Computed values

NaMg$_2$AlTe$_4$ [Pc] was studied in derived from HSE06, and from the study of doping limits (r²SCAN+rVV10, against HSE06's band edges), where its span between the two doping limits equals 1.01 eV.
Within r2SCAN meta-GGA, SrNi$_7$Al$_8$ [P6$_3$/mmc] is found to have a calculated band gap of 0.0 eV.